hcp Ru(10-10) with one adsorbed N atom per cell, cut with its top layer 0.78 Å above the next, 92 Å² surface cell | DFT-r2SCAN | mean Ru-N bond length at the interface with the substrate, added-atom bonds only 1.92 Å
electron-attachment-induced fragmentation of vapor-phase AlFBr₂ into AlBr₂⁻ and neutral F | PBE0-D3(BJ)//ωB97X-D3(BJ) (remark: not checked against measurements) | thermochemical reaction threshold ΔE(0 K) 3.87 eV
gas-phase reaction e + H₂NO → NH₂ + O⁺ + 2e | r2SCAN-D4//ωB97X-D3(BJ) (remark: not checked against measurements) | thermochemical reaction threshold ΔE(0 K) 17.61 eV
wz-AlN:Mg,Hf with 8.33% Mg and 8.33% Hf as percentages of all cation sites, (0001) film, in-plane biaxial strain +2%, a single quasi-random Al₄₀Mg₄Hf₄N₄₈ configuration | r2SCAN+rVV10 | average effective coordination number of Al 4.0 | average bond length of Al 1.913 Å | average effective coordination number of Mg 4.0 | average bond length of Mg 2.077 Å | average effective coordination number of Hf 4.1 | average bond length of Hf 2.056 Å
a-Al₂O₃ with a surface OH coverage of 7.2 per nm², reaction Ru(tmm)(CO)3 → Ru(tmm)(CO)2* + CO (Ru(tmm)(CO)3 = tricarbonyl(trimethylenemethane)ruthenium), 1.11 nm² supercell, gas pressure 10 Pa | transition-state theory on HSE06-D3(BJ)//r2SCAN+rVV10 (remark: r2SCAN+rVV10 missed its lab check on sticking probabilities; a lower path may exist; one patch of a glass that a learned potential made; the slab has a lower form) | log10 of the net rate per site in s⁻¹ at 150 °C, ignoring competing reactions -10.0 | log10 of the net rate per site in s⁻¹ at 250 °C, ignoring competing reactions -8.2 | log10 of the net rate per site in s⁻¹ at 350 °C, ignoring competing reactions -6.9 | log10 of the net rate per site in s⁻¹ at 450 °C, ignoring competing reactions -5.9
ZrIr (space group Cmcm) | LAK (remark: not checked against measurements) | ballistic conductance per unit area across the (001) plane 0.348 ×10¹⁵ S/m² | ballistic conductance per unit area across the (100) plane 0.614 ×10¹⁵ S/m² | ballistic conductance per unit area across the (010) plane 0.192 ×10¹⁵ S/m² | ballistic conductance per unit area across the (110) plane 0.607 ×10¹⁵ S/m² | ballistic conductance per unit area across the (101) plane 0.550 ×10¹⁵ S/m² | ballistic conductance per unit area across the (011) plane 0.342 ×10¹⁵ S/m²
TiCl₄ on pristine freestanding graphene, not dissociated, surface concentration 0.77E14 cm-2 | r2SCAN+rVV10 | closest nonbonded contact between adsorbate Cl and surface C 3.45 Å | largest change in Ti-Cl bond length on adsorption 0.006 Å
amorphous InGaZnO_x (In/Ga/Zn molar ratio 2/2/1), O atom (bonded to 1 In and 2 Ga; 2.16 Å from the defect) at interstitial H (charge -1; as a hydroxyl; nearest metals Ga at 2.4 Å, In at 2.6 Å, In at 2.7 Å, In at 3.2 Å and In at 3.2 Å) | DFT-r2SCAN (remark: not checked against measurements; a learned potential made the glass; metals trap two of the electrons, and in HSE06 such forms are almost never as stable as charge +1; includes a lasting rearrangement of the glass; without the cell's charged background, about 0.2 eV higher per unit of positive charge; with the core hole its sign may differ) | initial-state O 1s binding energy relative to the average for oxygen in the defect-free film -0.15 eV | initial-state ΔBE(O 1s) vs. the same atom without the defect -0.23 eV